Simulation summary

Calculations on trigonal GaAlN2 (P3m1) (at 9 GPa) with DFT-LDA yield an electron effective mass of 0.26 m₀.